Computed values

InGaZnO4 in the amorphous state, O atom (bonded to 1 In and 2 Zn; to 1 In, 1 Ga and 2 Zn without the defect; 3.88 Å from the defect) at an O vacancy (charge 0; the missing O was bonded to 1 In, 1 Ga and 1 Zn; nearest metals In at 1.8 Å, Zn at 1.9 Å, Ga at 2.3 Å, In at 2.9 Å and In at 3.5 Å)
functional: LAK on r²SCAN geometries
remark: such values missed their lab check; a learned potential made the glass
quadrupole coupling C_Q of ¹⁷O: -2.48 MHz